First-principles data

We ran transition-state theory on r2SCAN+rVV10 on the reaction B-O + HCl → B-Cl + H-O of one molecule with one B-O bond in B-doped silica glass with B/Si = 4/15 (simulated as Si30B8O72) (one scissile bond (1.37 Å, chosen for a low TS), attacked B center bound to 3 O, leaving-group O to 1 B and 1 Si at 130° to the scissile bond) (remark: not checked against measurements; the glass is a bond-switching model; the attacked bond doesn't fully break; no tunnelling or back reaction) and found that its decadic logarithm of the kinetic prefactor in s⁻¹ with the zero-point vibrational term at 900 °C is 11.8. We ran HSE06 on a Hf atom (bonded to 6 O at 2.02 to 2.23 Å; 3.3 Å from the defect's centre; 0.6 Å into the amorphous HfO2 from the interface) at an O vacancy with added N (charge +5; 1.6 Å into the amorphous In2O3 from the interface) in a stack of amorphous In2O3 with an amorphous HfO2 overlayer (remark: one small model of the interface; includes a wider rearrangement of the stack; atoms move off their sites) and found that its q_Hf (IAO, ground state) is 1.61 e. We ran rev-vdW-DF2 on Co/Si-terminated CoSi(100) with one Si atom 3.0 Å below the surface replaced by Sc (remark: this method missed its lab check on pure metals) and found that its energy change on moving the impurity to this site from an equivalent site 4.4 Å below the surface is -0.08 eV. We ran HSE06 on the complex formed by Ge replacing Si and Li at an interstitial site in alpha-quartz SiO2 (space group P3221, trigonal) (charge 0, spin 1/2, about C1 symmetry, nucleus: Si with 4 O at 1.61 to 1.63 Å, 3.3 Å from the atom with the most spin) (remark: this charge is never the stable one) and found that its net unpaired spin inside the atomic Voronoi polyhedron is 0.002 electrons, its spin-up minus spin-down s occupation in the atom's PAW sphere is 0.001 electrons and its p-projected spin magnetization within the atom's PAW sphere is 0.001 electrons. We ran RPBE on r2SCAN geometries on vacancy-assisted W migration in Ti2AlC (space group P63/mmc, hexagonal) (from substitutional W on the Al sublattice plus an Al vacancy, the most stable pair having W on an Ti site) (remark: the same calculation in r2SCAN missed its lab check) and found that its diffusion activation energy at constant vacancy concentration is 0.71 eV. When the complex formed by a C antisite on the Si site and Mg replacing Si in 4H-SiC (4H polytype, charge +1, spin 3/2, on the hexagonal site of Si and the quasi-cubic site of Si, about Cs symmetry, nucleus: Mg with 4 C at 2.13 to 2.24 Å, part of the defect, 3.02 Å from the atom with the most spin) is calculated with HSE06 (remark: the sign means little, as η is near 1), the ²⁵Mg quadrupolar coupling constant CQ is 7.55 MHz and the quadrupolar asymmetry parameter ηQ is 0.94. We ran HSE06 on W replacing Al in wurtzite AlN (charge +1, spin 1, about C3v symmetry, nucleus: W with 5 N at 1.97 to 2.72 Å, part of the defect and with the most spin) (remark: transition-metal guests' couplings missed their lab check; the orbital term is left out, and may be large; the isotropic part lacks core polarization; in a test radical the isotropic part was over 25% off the all-electron value) and found that its anisotropic ¹⁸³W hyperfine coupling constant b (A∥ = a + 2b) is 10.7 MHz. When the complex formed by Al replacing Ga and Cd replacing Ga in hexagonal GaN (charge 0, spin 1/2, about Cs symmetry, nucleus: Ga with 4 N at 1.94 to 1.95 Å, 1.95 Å from the atom with the most spin) is calculated with HSE06 (remark: the isotropic part lacks core polarization), the A_iso(⁶⁹Ga) is -86.6 MHz and the ⁶⁹Ga anisotropic hyperfine parameter b (A∥ = a + 2b) is 1.82 MHz. We ran HSE06 on the complex formed by a substitutional Al atom and a substitutional S atom in C (space group Fd-3m, cubic) (charge-state-specific ground-state geometry) and found that its donor level (1+/0) above Ev is 3.99 eV, its pressure coefficient of the (+1/0) charge transition level with respect to the valence band edge is 9 meV/GPa and its d[EC − ε(+1/0)]/dP is -4 meV/GPa. We ran BEEF-vdW on rescaled rev-vdW-DF2 geometries on Sc in place of one Ru atom in the top plane of the Ru(10-10) surface (remark: the same calculation in rev-vdW-DF2 missed its lab check on pure metals) and found that its energy to replace one ruthenium atom with scandium using the elemental solids as reservoirs is -1.86 eV and its energy change on moving the impurity to this site from an equivalent site 4.6 Å below the surface is -1.45 eV. We ran rev-vdW-DF2 on the dissociation of adsorbed Ta(CH3OH)(CH3O)4(NH2) to adsorbed Ta(CH3O)4(NH2) and CH3OH on N-terminated ε-TaN(10-11) and found that its stretched Ta-O bond length in the TS geometry (bond breaking) is 2.73 Å, its magnitude of the imaginary frequency at the transition state in the rigid-slab approximation is 70 cm-1, its net atomic Bader charges summed over the adsorbate in the transition state is -0.70 e and its ZPE(TS) − ZPE(reactant state) is -0.03 eV. When a surface Hf atom (bonded to 6 O, and to O of the adsorbate; 1.1 Å below the adsorbate-free surface's top heavy atom) beside intact adsorbed MeOH on hydroxylated (001) face of monoclinic-phase HfO2 bearing 7.6 bridging OH groups per square nanometer (adsorbate coverage of 0.95 per nm²) is calculated with r2SCAN ΔSCF on r2SCAN+rVV10 geometries (remark: its lab check passed, but had no case like this; its calibration, in a metal, may not carry over; less sure for a transition metal in a compound), the binding energy Eb of the hafnium 4f7/2 level with respect to the vacuum level of the surface without adsorbates (calibrated to one measured line) is 21.45 eV. When a C atom (in C12H27HfO3; bonded to O and 3 C; one of 3 alike) of reacted Hf(OtBu)4 (split into C12H27HfO3 (on O) and C4H9O (on Mo)) on Mo(110) slab with a p(2×1) array of O adatoms in threefold-coordinated hollows (½ monolayer) (adsorbate coverage of 0.55 per nm²) is calculated with PBEsol ΔSCF on r2SCAN+rVV10 geometries (remark: not checked against measurements; other products may be lower), the core-level C 1s binding-energy shift (relative to C bonded to O and 3 C in gaseous Hf(OtBu)4, after adding the adsorbate-free surface's work function) is -0.33 eV. When the dissociation of adsorbed SiH2N(CH3)2 into adsorbed SiHN(CH3)2 and H on the Co/Si-terminated CoSi2(110) surface is calculated with rev-vdW-DF2 (remark: this method missed its lab check), the transition-state energy relative to the adsorbed reactant is 0.11 eV. We ran r2SCAN on a Ga atom (with a share of the trapped electrons; neighbours O at 1.88, 1.89 and 1.93 Å; nearest metal Ga at 2.45 Å; 5.11 Å from the defect) at interstitial H (charge -1; as a hydroxyl; nearest metals Ga at 2.3 Å, Ga at 2.5 Å, Ga at 2.7 Å, Ga at 2.8 Å and Ga at 3.0 Å) in amorphous Ga2O3 (a-Ga2O3) (remark: a learned potential made the glass; metals trap two of the electrons; includes a lasting rearrangement of the glass) and found that its Δns in the atomic sphere relative to the same atom without the defect is 0.12. We ran one-shot HSE06 on r2SCAN+rVV10 orbitals and geometries on a free-standing (101) film of 6 cation layers cut from tetragonal (P42/nmc) HfO2 (indexed on a 3.6 × 3.6 × 5.2 Å cell, with 2 H2O taken up on each face, doped with 2 Gd for Hf and 1 O vacancy per 45 Å² cell, dopants in the second cation layer at the face with the lower vacuum level before doping) (remark: not checked against measurements) and found that its dopant solution energy (bixbyite Gd2O3 consumed, monoclinic HfO2 formed) is -0.408 eV per Gd. We ran binary-encounter-Bethe (BEB) theory on G0W0 levels//ωB97X-D3(BJ) on gaseous Mo(OAc)3 (name: tris(acetato)molybdenum) (remark: not checked against measurements) and found that its electron-impact total ionization cross section (TICS) at 70 eV is 28.6 Å², its electron-impact total ionization cross section (TICS) at 100 eV is 28.8 Å², its electron-impact total ionization cross section (TICS) at 200 eV is 24.0 Å², its electron-impact total ionization cross section (TICS) at 500 eV is 14.7 Å² and its electron-impact total ionization cross section (TICS) at 1000 eV is 9.07 Å². We ran transition-state theory with Eckart tunneling on ωB97M-V//ωB97X-D3(BJ) on the gas-phase abstraction Co(acac)2 + Cl → Co(CH3C(O)CHC(CH2)O)(acac) + HCl (acac: acetylacetonate) (remark: not checked against measurements) and found that its log₁₀ of the second-order rate constant (cm³ molecule⁻¹ s⁻¹) in the infinite-pressure limit at 100 °C is -10.7, its log₁₀ of the second-order rate constant (cm³ molecule⁻¹ s⁻¹) in the infinite-pressure limit at 200 °C is -10.9, its log₁₀ of the second-order rate constant (cm³ molecule⁻¹ s⁻¹) in the infinite-pressure limit at 300 °C is -11.0 and its log₁₀ of the second-order rate constant (cm³ molecule⁻¹ s⁻¹) in the infinite-pressure limit at 400 °C is -11.0. When a shorted capacitor of polar (Pca21) ZrO2 (001) between Ti-ended TiN(111) electrodes (10 cation planes thick, rock-salt TiN strained to fit the film, abrupt single-domain model, polarization counted from cubic fluorite) is calculated with HSE06 band edges on the r2SCAN+rVV10 line-up (remark: this method missed its lab check; a band edge is near the Fermi level in r2SCAN+rVV10, so carriers may spill into the film; electrons in the film probably pin an interface's barrier), the electron SBH at the interface on the tail side of the polarization vector is 1.31 eV, the electron Schottky barrier height with polarization pointing toward the interface is 0.62 eV, the depth of the valence-band maximum below the electrode Fermi level (P away from the interface) is 4.26 eV and the Φp (P pointing toward the interface) is 4.95 eV. We ran r2SCAN on an O vacancy with added F near the interface of amorphous SiO2 on β-Ga2O3(-201) (depth 1.0 Å in β-Ga2O3 (from interface 1)) (remark: one site in one model; not checked against measurements) and found that its binding energy (positive if bound) relative to interstitial F 5.7 Å into the amorphous SiO2 (Fermi level at the VBM of β-Ga2O3) is 1.17 eV, its binding energy (positive if bound) relative to interstitial F 5.7 Å into the amorphous SiO2 (Fermi level at mid-gap of β-Ga2O3) is 1.82 eV and its binding energy (positive if bound) relative to interstitial F 5.7 Å into the amorphous SiO2 (Fermi level at the CBM of β-Ga2O3) is 1.35 eV. We ran HSE06 on Ir replacing Si in zinc-blende SiGe (an ordered alloy, charge 0, spin 1/2, about C3v symmetry, nucleus: Ir with 4 Ge at 2.38 to 2.39 Å, part of the defect and with the most spin) (remark: transition-metal guests' couplings missed their lab check; much of the isotropic part may be the PAW potential's error; the PAW potential made test molecules' isotropic parts too large; the orbital term is left out, and may be large; the isotropic part lacks core polarization; in a test radical the isotropic part was over 25% off the all-electron value) and found that its Fermi contact hyperfine coupling of ¹⁹³Ir is -13.8 MHz. When an ordered alloy with Ga on 1 of 8 In sites in InP (space group F-43m, cubic) (In7GaP8 (F-43m), uncharged cell) is calculated with r2SCAN (remark: good to about 1 Å³), the volume change per Ga atom relative to the pure host is -11.6 Å³. When N substituting for O at the 180° domain wall on (010) in ferroelectric orthorhombic (Pca2_1) Hf0.5Zr0.5O2 (with the tetragonal pattern kept and the polar layers in register, cations ordered in planes that alternate along c, at -2% biaxial strain across the polar axis, charge -1, defect at (0.25, 0.75, 0.25) of the non-polar parent's cell, 3-fold O site, one defect per 53 Å² of wall, wall moving with oxygen staying in its cation tetrahedron) is calculated with r2SCAN+rVV10 (remark: not checked against measurements; uncorrected for its images' field, which can attract the wall), the Eb (wall step through the defect, easier direction) is 0.009 eV, the overall barrier to wall passage through the defect, lower-barrier direction is 0.577 eV and the overall migration barrier of the domain wall past the defect in the harder direction is 0.609 eV. We ran HSE06-D3//r2SCAN+rVV10 on WF6 adsorbed on GaAs(110) carrying a single OH on every top-layer Ga and a single H on every top-layer As (molecular adsorbate, areal density 0.74 nm⁻²) (remark: not checked against measurements; the surface is metastable, as it has a lower form; at best metastable, as a reacted form is lower in r2SCAN+rVV10) and found that its adsorption energy, negative when adsorption is favourable is -1.09 eV. We ran r2SCAN+rVV10//rev-vdW-DF2 on SiH3CH3* → CH3* + SiH3* on Si-terminated TaSi2(10-12) with 3.9 N(CH3)2 nm⁻² preadsorbed (slab area 1.53 × 10⁻¹⁴ cm² per cell) (remark: not checked against measurements; an adsorbed state may be short-lived; the surface itself rearranges; the layer rearranges into a higher form than its reference, and a lower one may exist) and found that its reaction energy with each species adsorbed separately is -0.16 eV. When a surface Si atom (bonded to O and 3 N, and to O of the adsorbate; 2.0 Å below the adsorbate-free surface's top heavy atom) beside intact adsorbed butanal on amorphous Si2N2O terminated with 1.7 NH2, 3.4 OH and 3.4 NH per nm² (adsorbate coverage of 0.85 per nm²) is calculated with PBEsol ΔSCF on r2SCAN+rVV10 geometries (remark: its lab check passed, but had no case like this; one small patch, and a learned potential made the glass; the surface is metastable, as it has a lower form), the binding energy Eb of the silicon 2p3/2 level with respect to the vacuum level of the surface without adsorbates (calibrated to one measured line) is 107.05 eV and the Si 2p3/2 BE shift from the substrate signal is 0.59 eV. We ran r2SCAN on Sn on Si's site next to interstitial N in diamond cubic Si (space group Fd-3m) (net spin 0 μB at charge +1 and 1 μB at charge 0) (remark: such barriers missed their lab check, and real ones can be far lower) and found that its electron capture barrier from Marcus theory (initial charge state +1) is 0.28 eV, its classical hole capture barrier at charge 0 from the configuration coordinate diagram is 0.23 eV and its Marcus barrier for hole capture in charge state 0 is 0.20 eV. When an O atom (bonded to 2 In, 1 Ga and 1 Zn; 3.10 Å from the defect) at an O vacancy holding one H (charge +1; as H on metal; the missing O was bonded to 2 In and 2 Ga; nearest metals Ga at 1.9 Å, In at 2.3 Å, Ga at 2.5 Å, In at 2.8 Å and Ga at 3.6 Å) in a-In–Ga–Zn–O with cation ratio In:Ga:Zn = 2:3:1 is calculated with r2SCAN (remark: such values missed their lab check; a learned potential made the glass), the nuclear quadrupole coupling constant C_Q of ¹⁷O is -2.29 MHz and the ηQ is 0.85. When a Zn atom (bonded to 4 O; 3.47 Å from the defect) at an O vacancy holding two H (charge 0; as two H on metals; the missing O was bonded to 1 Ga and 3 Zn; nearest metals Ga at 1.6 Å, Zn at 2.1 Å, Zn at 2.2 Å, Zn at 3.0 Å and Zn at 3.5 Å) in amorphous Ga-Zn oxide (Ga:Zn = 1:5) is calculated with r2SCAN (remark: such values missed their lab check; a learned potential made the glass; includes a lasting rearrangement of the glass; the sign means little, as η is near 1), the ⁶⁷Zn quadrupole coupling constant (C_Q) is -9.3 MHz and the ηQ is 1. We ran HSE06 on an O vacancy holding one H (charge 0; as H on metal; the missing O was bonded to 2 Ga and 1 Zn; nearest metals Ga at 1.6 Å, Zn at 1.8 Å, Ga at 3.0 Å, Zn at 3.3 Å and Ga at 3.4 Å) in a-Ga-Zn-O (cation ratio Ga:Zn = 2:1) (remark: not checked against measurements; a learned potential made the glass) and found that its energy with respect to the mean of the two adjacent charge states (positive means this state is never stable) is 1.62 eV. We ran HSE06 on the complex formed by Y replacing Hf and Y replacing Hf in HfSiO4 (space group I41/amd, tetragonal) (charge 0, spin 1, about C2h symmetry, nucleus: O with 1 Si at 1.61 Å, 1 Y at 2.20 Å and 1 Hf at 2.23 Å, 2.91 Å from the atom with the most spin, mean of 4 alike) (remark: the sign means little, as η is near 1) and found that its quadrupolar coupling constant χ of oxygen-17 is 2.41 MHz and its quadrupolar asymmetry parameter ηQ is 0.94. We ran r2SCAN+rVV10 on Ge(110), with one H on each top Ge atom, after adsorbing 2.9 H per nm² (1.36 nm² cell) (remark: a rebuilt layer, which a real surface needn't reach) and found that its mean H-Ge bond length for added H bonded to 1 Ge is 1.538 Å.